{"compound": "monoclinic Mg2RuCoSb2 (magnesium ruthenium cobalt antimonide)", "space_group": "C2/c", "system": "substitutional Cu on the Co site, 1 in every 4 substituted", "method": "r2SCAN+rVV10", "remark": "doubtful: it includes the strain energy of another functional's geometry", "substitution energy E_sub [eV]": 0.08}
{"compound": "CaCuO2", "space_group": "P4/mmm", "system": "Ta substituting for Cu, 1 in 8", "method": "r²SCAN", "density of states within about 0.4 eV of the Fermi energy [states/eV per atom]": 0.195}
{"compound": "Ti4SiBi2", "system": "(101) film, about 9 Å thick (on the ordered crystal's own axes), with Sc for the outermost Ti", "method": "GGA-PBEsol", "vacuum work function [eV]": 3.44}
{"compound": "monoclinic RhTaO4 (rhodium tantalum oxide)", "space_group": "P2/c", "system": "(0 0 1) facet, film 5.1 angstroms in thickness", "method": "MACE-MPA-0 (machine-learned potential)", "surface energy [J m-2]": 1.07}
{"compound": "YCoAl5", "space_group": "P4/mmm", "system": "neutral Y vacancy, 28-atom cell", "method": "r²SCAN", "density of states within about 0.4 eV of the Fermi energy [states/eV per atom]": 0.345}
{"compound": "cubic intermetallic Sc7In", "space_group": "Fm-3m", "system": "neutral Sc vacancy (next to 2 In and 10 Sc), 32-atom supercell, Sc-rich conditions", "method": "HSE", "remark": "doubtful: it includes the strain energy of another functional's geometry", "formation energy E_f [eV]": 1.78}
{"compound": "monoclinic intermetallic Ba8AuIn2", "space_group": "C2/m", "method": "GGA-PBEsol", "ΘD (elastic) [K]": 125.6}
{"compound": "tetragonal Ti2Ge (titanium germanide)", "space_group": "P4/nmm", "system": "neutral H interstitial defect, 24-atom supercell, Ti-rich conditions", "method": "r²SCAN", "formation energy E_f [eV]": -0.67}
{"compound": "monoclinic Ac4CoCl5 (actinium cobalt chloride)", "space_group": "C2/m", "system": "neutral native Ac interstitial, 30 atoms per supercell", "method": "MVS", "spin polarization ratio near the Fermi energy [%]": 14.07, "maximum atom-resolved spin moment [μ_B]": 0.584}
{"compound": "orthorhombic intermetallic Mn4Co3Ni", "space_group": "Fmm2", "method": "HSE", "atomic volume [Å^3/atom]": 9.9}
{"compound": "orthorhombic CuAgCr2Sn2Se8", "space_group": "Imm2", "method": "PET-OMat-S (machine-learned potential)", "polycrystalline shear wave velocity [km/s]": 2.058, "ΘD (elastic) [K]": 239.7}
{"compound": "Mo3VSe3Te5", "space_group": "P3m1", "system": "Ga substituting for Mo (site 2 of 3), 1 in 9", "method": "rVV10", "density of states within about 0.4 eV of the Fermi energy [states/eV per atom]": 0.368, "spin polarization ratio near the Fermi energy [%]": -7.85, "total magnetization of the cell [μ_B]": 2.707, "maximum atom-resolved spin moment [μ_B]": 0.924}
{"compound": "Cd6S5Se", "space_group": "P2/m", "system": "neutral Cd interstitial, 48-atom cell, from the pure elements", "method": "PET-OMAD-S (machine-learned potential)", "formation energy E_f [eV]": 1.44}
{"compound": "CuSiO3", "space_group": "Pmma", "system": "Ti substituting for Cu, 1 in 6", "method": "r2SCAN+D3(BJ)", "remark": "not the ground state; doubtful: the moment doesn't fit the electron count, so bands are partly filled on this k-mesh", "total magnetization of the cell [μ_B]": 4.876, "maximum atom-resolved spin moment [μ_B]": 0.701}
{"compound": "(11-20)-oriented trigonal CdZn2S2Te surface", "space_group": "P3m1", "system": "film 6.1 angstroms in thickness", "method": "r²SCAN", "surface energy [J m-2]": 0.37}
{"compound": "cubic ZrV2O7", "space_group": "Pa-3", "system": "substitutional Sb on the Zr site, 1 in every 4 substituted", "method": "r²SCAN", "cell length a [Å]": 8.863, "mean dopant-site bond length (CN = 6) [Å]": 2.008, "relative change in mean atomic volume [%]": -1.697}